{"compound": "Cu2ZnSiTe2Se2", "space_group": "Fmm2", "method": "Boltzmann equation in r²SCAN+rVV10", "Wigner coherence term as a fraction of the total lattice thermal conductivity at 300 K (r2SCAN, Boltzmann transport) [%]": 1.65, "κ_ph anisotropy ratio (max/min, 300 K, r2SCAN-BTE)": 1.22, "lowest principal lattice thermal conductivity at 300 K from the phonon Boltzmann equation with r2SCAN force constants [W/mK]": 5.38, "average phonon broadening relative to mode frequency at 300 K from the BTE with the r2SCAN functional [%]": 1.76, "mean κ_lat at T = 300 K obtained by solving the phonon Boltzmann equation with r2SCAN force constants [W/mK]": 5.89}
{"compound": "monoclinic zirconia", "method": "DFT-r2SCAN", "pressure coefficient of the mean refractive index [10⁻³ per GPa]": 1.52, "stress-optical constant C_max [per TPa]": 12.01, "largest longitudinal-mode acousto-optic figure of merit [10⁻¹⁵ s³/kg]": 2.60, "maximum Brillouin figure of merit n⁷p²/(ρv) [10⁻⁹ m² s/kg]": 220.2}